1. Ir₃NiSr₂Ge₄ in P4̄m2: r²SCAN electrons per atom (filled shells, Ni 3d) 8.9, band centre from the Fermi level (filled shells, Ni 3d) -2.06 eV, electrons per atom (filled shells, Ir 5d) 8.2, band centre from the Fermi level (filled shells, Ir 5d) -2.95 eV, electrons per atom (filled shells, Ge 4s) 1.5, band centre from the Fermi level (filled shells, Ge 4s) -9.27 eV